DFT results

* β-Si3N4, O substitutional on N (ON) (site 1 of 2), on 1 of 16 sublattice sites: DFT (LDA) (remark: doubtful) net spin magnetic moment per cell 0.000 μ_B, maximum site-projected spin moment 0.000 μ_B
* CuInGeSe4 [I-4], neutral In vacancy, 35-atom cell: DFT-PBE (remark: doubtful: the moment doesn't fit the electron count, so bands are partly filled on this k-mesh) net spin magnetic moment per cell 2.446 μ_B, maximum site-projected spin moment 0.187 μ_B
* rhombohedral CoAl [#166], neutral vacant Co site (VCo), 32-atom simulation cell: DFT-PBEsol (remark: doubtful) net spin magnetic moment per cell 8.873 μ_B
* orthorhombic SrBiO2Cl [#63], Se substitutional on Cl (SeCl), 16.7% Se-doped: RPBE net spin magnetic moment per cell 1 μ_B, maximum site-projected spin moment 0.478 μ_B
* ZrSn3Se8 [P-3m1], I substituting for Se (next to 3 Sn), 6.25% I: revTPSS (remark: doubtful) net spin magnetic moment per cell 0.000 μ_B, maximum site-projected spin moment 0.000 μ_B
* PbFCl [Pmmn], Se substituting for F, under -2% of biaxial strain in the (100) plane, 1 in 8: DFT-PBEsol net spin magnetic moment per cell 0.930 μ_B, maximum site-projected spin moment 0.357 μ_B
* tetragonal ordered KTa0.5Nb0.5O3 [#123], neutral vacant O site (VO) (next to 2 Nb), 30-atom simulation cell: DFT-PBE (remark: doubtful) net spin magnetic moment per cell 0.220 μ_B, maximum site-projected spin moment 0.119 μ_B
* tetragonal CuZn2AlSe4 [#121], Cd substitutional on Al (CdAl), on 1 of 4 sublattice sites: PBEsol+D3(BJ) (remark: doubtful) net spin magnetic moment per cell 0.070 μ_B, maximum site-projected spin moment 0.013 μ_B